Computed values

PBEsol gives a neutral Ni vacancy in nickeline (NiAs) [P63/mmc] (32-atom cell) a N(E) within ~0.4 eV of EF of 0.565 states/eV per atom.